DFT results

monoclinic Ag2GeHgSSe3 in Cm (under biaxial strain of +1% in the (001) plane) was studied in DFT (LDA), where its lowest optical phonon at the zone centre (negative if imaginary) equals 21.17 cm⁻¹.

monoclinic ordered Ba2Si0.5Ge0.5Te2Se2 in Pm was studied in DFT-r2SCAN (remark: doubtful), where its hole mass (harmonic mean over directions) equals 0.435 m_e.

Within DFT (LDA), rhombohedral ordered GaTe0.5Se0.5 in R-3m (+3% [11-20]/[1-100] shear strain) is found to have a density of states within about 0.2 eV of the Fermi level of 0.400 states/eV per atom and a mean Fermi velocity of 9.486 10⁵ m/s.

orthorhombic ordered CdSe0.5Te0.5 in Pmn2_1 was studied in DFT (LDA) (remark: doubtful: the gap is so narrow that the bands may be crossed or inverted), where its calculated band gap equals 0.14 eV.

NiAs-type NbS was studied in rMS-RPBEl, where its density of states within about 0.2 eV of the Fermi level equals 0.650 states/eV per atom and its mean Fermi velocity equals 5.672 10⁵ m/s.

Within vdW-DF3-opt2, InAlSb2 in Pmn21 is found to have a volume of 32.4 Å³/atom.

Within SevenNet-0 (machine-learned potential), rhombohedral ordered SnSe0.25Te0.75 in R-3m (remark: without LO-TO splitting) is found to have a top optical phonon of 146 cm-1.

rhombohedral Ga2Gd3Ir6Y in R3m was studied in DFT-r2SCAN, where its density of states within about 0.4 eV of the Fermi level equals 0.571 states/eV per atom, its spin polarisation near the Fermi level equals 5.84 %, its highest zone-centre vibration of the computed cell equals 265.9 cm⁻¹, its largest spin moment on one atom equals 7.124 μB and its energy of mixing from Y2Ir3Ga and Gd2Ir3Ga in the R-3m structure equals 1.151 meV/atom.

TaNi5 in Cmmm (on the lattice of VNi5) was studied in DFT-PBEsol, where its mean distance to the nearest neighbour equals 2.429 Å and its mean distance from the Ta site to its 12 nearest neighbours equals 2.482 Å.

Within DFT-PBEsol, rhombohedral NiPt in R-3m is found to have a volume of 13.0 Å³/atom.

Within CHGNet 0.3.0 (machine-learned potential), Rb2ScAgCl6 in Fm-3m is found to have a lowest optical phonon at the zone centre (negative if imaginary) of -35.77 cm⁻¹.

Within DFT-r2SCAN, tetragonal AgCuS4Tl2 in I-42m (remark: without LO-TO splitting) is found to have a top optical phonon of 291 cm-1.